Simulation summary

crystal  symmetry  functional  ΔE_f [eV atom⁻¹]
trigonal Sn₂Pb₃Si₃  P3m1  RPBE  0.39